Calculated properties

α-quartz germanium dioxide in P3_121, Cu_i / r2SCAN (remark: the spin is unsure; a lower state may be missing) / number of unpaired electrons per defect of charge +2: 1 / number of unpaired electrons per defect of charge +1: 0.0 / number of unpaired electrons per defect of charge 0: 1 / on-site magnetic moment of Cu in the +2 charge state, integrated over the PAW sphere: 0.67 μB
cubic aluminum antimonide, P_Al / r2SCAN+rVV10 / number of unpaired electrons per defect of charge +2: 0.0 / number of unpaired electrons per defect of charge +1: 1 / number of unpaired electrons per defect of charge 0: 0.0 / number of unpaired electrons per defect of charge -1: 1 / on-site magnetic moment of P in the +1 charge state, integrated over the PAW sphere: 0.10 μB / on-site magnetic moment of P in the -1 charge state, integrated over the PAW sphere: 0.21 μB
HfO2 in Pca21, Sr on Hf's site / r2SCAN / number of unpaired electrons per defect of charge +2: 0.0 / number of unpaired electrons per defect of charge -1: 1 / number of unpaired electrons per defect of charge -2: 0.0
YAl3N4 in Cm, Co_i, ordered phase of the alloy / r2SCAN (remark: a lower state may be missing) / number of unpaired electrons per defect of charge +3: 0.0 / number of unpaired electrons per defect of charge +2: 1 / number of unpaired electrons per defect of charge +1: 2 / number of unpaired electrons per defect of charge 0: 1 / number of unpaired electrons per defect of charge -1: 0.0 / on-site magnetic moment of Co in the +2 charge state, integrated over the PAW sphere: 0.89 μB
tellurantimony (antimony telluride), Ga_Sb / r2SCAN+rVV10 / number of unpaired electrons per defect of charge 0: 0.0 / number of unpaired electrons per defect of charge -1: 1 / number of unpaired electrons per defect of charge -2: 0.0 / on-site magnetic moment of Ga in the -1 charge state, integrated over the PAW sphere: 0.14 μB
cubic Y2O3 in Ia-3, interstitial Au / r2SCAN (remark: the spin is unsure; a lower state may be missing) / number of unpaired electrons per defect of charge +4: 1 / number of unpaired electrons per defect of charge +3: 0.0 / number of unpaired electrons per defect of charge +1: 0.0 / on-site magnetic moment of Au in the +4 charge state, integrated over the PAW sphere: 0.26 μB
zinc-blende BP in F-43m, Fe on B's site / r2SCAN / number of unpaired electrons per defect of charge +1: 0.0 / number of unpaired electrons per defect of charge 0: 1 / on-site magnetic moment of Fe in the 0 charge state, integrated over the PAW sphere: 0.72 μB
In4AsP3 in P-43m, N_i, ordered phase of the alloy / r2SCAN+rVV10 (remark: the spin is unsure; a lower state may be missing) / number of unpaired electrons per defect of charge 0: 1 / on-site magnetic moment of N in the 0 charge state, integrated over the PAW sphere: 0.10 μB
orthorhombic tantalum(V) nitride, Cr_Ta, Wyckoff position 8f, coordinated by 6 N at 2.09 Å on average / r2SCAN / number of unpaired electrons per defect of charge +1: 0.0 / number of unpaired electrons per defect of charge 0: 1 / number of unpaired electrons per defect of charge -1: 2 / number of unpaired electrons per defect of charge -2: 3 / on-site magnetic moment of Cr in the 0 charge state, integrated over the PAW sphere: 1.17 μB / on-site magnetic moment of Cr in the -1 charge state, integrated over the PAW sphere: 1.86 μB
GeSi3 in P-4m2, Co_Si, ordered alloy, Wyckoff position 1c coordinated by 4 Si atoms at 2.36 Å on average / r2SCAN / number of unpaired electrons per defect of charge +1: 0.0 / number of unpaired electrons per defect of charge 0: 1 / on-site magnetic moment of Co in the 0 charge state, integrated over the PAW sphere: 0.70 μB
B-Ta2O5 in C2/c, Cl on O's site, on the 4e site with 2 Ta neighbours at a mean 1.91 Å / r2SCAN / number of unpaired electrons per defect of charge +1: 0.0 / number of unpaired electrons per defect of charge 0: 1
2H-molybdenum ditelluride in P6_3/mmc, Ru_Mo / r2SCAN+rVV10 (remark: the spin is unsure; a lower state may be missing) / number of unpaired electrons per defect of charge -1: 1 / on-site magnetic moment of Ru in the -1 charge state, integrated over the PAW sphere: 0.28 μB
rhombohedral molybdenum disulfide, Re_Mo / r2SCAN+rVV10 (remark: the spin is unsure) / number of unpaired electrons per defect of charge +1: 0.0 / number of unpaired electrons per defect of charge 0: 1 / on-site magnetic moment of Re in the 0 charge state, integrated over the PAW sphere: 0.35 μB
α-germanium telluride, Si_i / r2SCAN+rVV10 (remark: the spin is unsure; a lower state may be missing) / number of unpaired electrons per defect of charge +1: 1 / number of unpaired electrons per defect of charge -1: 1 / number of unpaired electrons per defect of charge -2: 0.0
C in Fd-3m, Hf on C's site / r2SCAN / number of unpaired electrons per defect of charge +1: 1 / number of unpaired electrons per defect of charge 0: 0.0 / number of unpaired electrons per defect of charge -1: 1 / on-site magnetic moment of Hf in the +1 charge state, integrated over the PAW sphere: 0.28 μB / on-site magnetic moment of Hf in the -1 charge state, integrated over the PAW sphere: 0.46 μB
monoclinic arsenic triselenide, Ru_i / r2SCAN+rVV10 (remark: the spin is unsure; a lower state may be missing) / number of unpaired electrons per defect of charge +2: 0.0 / number of unpaired electrons per defect of charge +1: 1 / number of unpaired electrons per defect of charge 0: 0.0 / number of unpaired electrons per defect of charge -1: 1 / number of unpaired electrons per defect of charge -2: 0.0 / on-site magnetic moment of Ru in the +1 charge state, integrated over the PAW sphere: 0.55 μB